* orthorhombic tantalum(V) nitride (001) surface, film thickness 5.1 Å: DFT-PBEsol electron affinity χ 4.48 eV
* MoTa₃Se₈ [P1], neutral Vac_Ta (site 1 of 3), 24-atom cell, chemical potentials of the pure elements: optB88-vdW (remark: doubtful: it includes the strain energy of another functional's geometry) defect formation energy 3.40 eV
* Ge3N4 [I-43d]: HSE06@PBE computed maximum bandgap in the neighbourhood of the Fermi energy 3.364 eV, computed E_LUMO − E_HOMO 3.364 eV
* Rh₂LiAs (110) surface [Fm3̄m], film thickness 10.3 Å: BLYP E_vac − EF 3.70 eV
* Ta2Mo2S5Te3 [Cm], P substituting for S (site 3 of 5), 1 in 10: PBE+D3(BJ) energy of substitution 2.02 eV
* ZrTiSe2Te2, neutral Se-on-Te antisite (next to 1 Ti and 2 Zr) in a sheet, 36-atom cell, from the pure elements: DFT (LDA) (remark: doubtful: it includes the strain energy of another functional's geometry) defect formation energy -0.55 eV
* V3B2 [P4/mbm], (100) surface, 5.7 Å film: PET-OMAD-S (machine-learned potential) specific surface energy 3.94 J/m²
* Nd2CuO4 [I4/mmm]: DFT-r2SCAN formation enthalpy -2.76 eV atom⁻¹
* SnCdCl₆, neutral Cl_Sn in a sheet, 32-atom cell, chemical potentials of the pure elements: PET-OMat-S+D3(BJ) (machine-learned potential) defect formation energy 7.17 eV
* AlCu [C2/m], neutral Cu-on-Al antisite, 36-atom cell: DFT-r2SCAN (remark: doubtful) electronic density of states near the Fermi level (within about 0.4 eV) 0.322 states/eV per atom
* MoWSSe₃ [Pmn2₁], 2D form, 2 monolayers: DFT (LDA) (remark: doubtful) electron affinity χ 3.98 eV
* SnGeO₄ (100) surface [Cmmm], film thickness 9.7 Å: HSE06@PBE computed band-gap energy 2.13 eV
* bismuth antimonide [R3m]: PBEsol+D3(BJ) V/N 31.2 Å³/atom
* Ir₃V (100) surface [I4/mmm], film thickness 3.8 Å: PET-MAD-S 1.6 (machine-learned potential) specific surface energy 3.04 J/m²
* SnSSe [C2/m]: r2SCAN+rVV10 computed Eg^dir 1.286 eV
* YLaSi (100) surface [I4/mmm], film thickness 8.9 Å: DFT-PBEsol computed band-gap energy 0.00 eV
* Ag3In3Sn2 [P3m1], Pb substituting for In (next to 9 In and 3 Sn), 1 in 12: DFT (LDA) lattice constant a 3.228 Å, length of lattice vector c 19.22 Å, avg. dopant–NN distance (12 neighbors) 3.319 Å, relative change in volume per atom 1.050 %
* Ti2CN [R-3m]: optB88-vdW electronic density of states near the Fermi level (within about 0.4 eV) 0.330 states/eV per atom
* YScAl2N4 [Pmmm]: DFT (LDA) (remark: doubtful: it includes the strain energy of another functional's geometry) formation enthalpy -1.54 eV atom⁻¹
* Zn₂PdTi (110) surface [P4/mmm], film thickness 6.4 Å: DFT-PBE (remark: doubtful: it includes the strain energy of another functional's geometry) specific surface energy 1.31 J/m²
* TiBi₂PbO₆ [R3], neutral Vac_Bi (site 1 of 2), 30-atom cell, chemical potentials of the pure elements: DFT-PBEsol defect formation energy 3.73 eV
* cubic strontium fluoride (311) surface [Fm3̄m], film thickness 10.6 Å: HSE06@PBE computed Eg^dir 7.406 eV
* HfSiC₂ [P1], P_C (site 6 of 8), 1-in-16 replacement: DFT-r2SCAN (remark: doubtful: it includes the strain energy of another functional's geometry) energy of substitution 0.49 eV
* CdHgZnSe3 [P3m1], (11-20) surface, 6.3 Å film: DFT-PBEsol electron affinity χ 4.29 eV
* Te₃Se₅ [Pm3̄m]: PBE+D3 formation enthalpy 0.09 eV atom⁻¹
* Ga₄CdMgO₈ [R3m]: GFN1-xTB (tight binding) (remark: doubtful: the cell and its end members may not have kept one structure) enthalpy of mixing ΔH_mix from the R3m end members MgGa₂O₄ and CdGa₂O₄ -22.79 meV/atom
* Mo₃TiCN₃ [P3m1]: PET-OMAD-S (machine-learned potential) bulk modulus B0 304 GPa
* Zn₂STe (112̄0) surface [R3m], film thickness 4.0 Å: DFT-PBEsol ionization energy 5.73 eV
* Li2CuGe [F-43m]: revPBE+D3(BJ) (remark: doubtful: it includes the strain energy of another functional's geometry) formation enthalpy -0.41 eV atom⁻¹
* Cd₃ZnMg₆O₁₀ [Pm]: SevenNet-0 (machine-learned potential) V/N 10.9 Å³/atom
* orthorhombic CuSrO₂ (001) surface, film thickness 8.0 Å: DFT-PBE ionization energy 3.94 eV
* SnGe₂SiO₈ [C2], Bi_Ge, 1-in-4 replacement: DFT-PBEsol energy of substitution 3.24 eV